Computed values

rev-vdW-DF2 gives solid Mo(C5H5)(allyl)(CO)2 (molecular crystal, space group P21/c, 8 formula units per primitive cell, hypothetical packing copied from the Cr analogue, an ordered model of a disordered crystal) (remark: this method missed its lab check on differences between like compounds; this functional's sublimation energies depend on the pseudopotentials) a molar enthalpy of sublimation at T = 298 K of 89.6 kJ/mol.

PBE0-D4//rev-vdW-DF2 gives the sublimation Al2(C7H17N2O)2(Me)4(s) → Al2(C7H17N2O)2(Me)4(g) (C7H17N2O has SMILES CN(C)CC([O-])CN(C)C) (molecular crystal, P-1 symmetry, 1 formula unit per primitive cell, putative structure isotypic with the In analogue, ordered stand-in for a disordered structure) (remark: the same calculation in rev-vdW-DF2 missed its lab check on differences between like compounds) a molar enthalpy of sublimation at T = 298 K of 100.0 kJ/mol.